First-principles data

When Hf$_{2}$AlN MAX phase is calculated with DFT-r2SCAN, the cell parameter a is 3.180 Å and the c lattice constant is 14.28 Å.
When F on the S site (F$_{\mathrm{S}}$) in cubic Cu$_{3}$AsS$_{4}$ (P$\bar{4}$3m, no. 215) (1 in 16) is calculated with DFT-r2SCAN, the ΔE$_{sub}$ is -2.18 eV.
When the (10-10) surface of Ti5Si (R32) (4.3 Å film) is calculated with BEEF-vdW, the calculated E$_{g}$ is 0.00 eV.
We ran DFT-HSE06 on W on the Nb site (W$_{\mathrm{Nb}}$) (site 2 of 2) in orthorhombic TaNb$_{2}$N$_{3}$ (Imm2, no. 44) (1 in 8) and found that its density of states N(E) averaged over approximately E$_{F}$ ± 0.4 eV is 0.080 states/eV per atom.